DFT results

r2SCAN run on monoclinic LiEu2IrO6 (P2_1/c) finished: ρλ along the worst axis = 165 ×10⁻¹⁶ Ω m², transport spin polarization = 100 %